DFT results

Ir-on-Ir(211) thermal ALD recipe with the dosing order (MeCp)Ir(1,5-COD) → O3, doses: 10 Pa for 2 s then 100 Pa for 10 s, with 5 s purges, cod: 1,5-cyclooctadiene | a mean-field microkinetic model on RPBE//rev-vdW-DF2 (worse than guessing on published processes) (remark: this model missed its lab check; every site acts as a step edge in the model; the precursor already loosens a ligand as it lands; the model has no sink for the precursor's carbon, so any that stays limits growth; saturation is unsure, as dense layers rebuild the surface; etching; that may be false, as this functional puts deposition too far uphill; etching may be this functional's error) | net GPC (Ir, 200 °C) -5.8e+06 atoms/nm² | net GPC (Ir, 300 °C) -5.3e+06 atoms/nm² | net GPC (Ir, 400 °C) -4.9e+06 atoms/nm²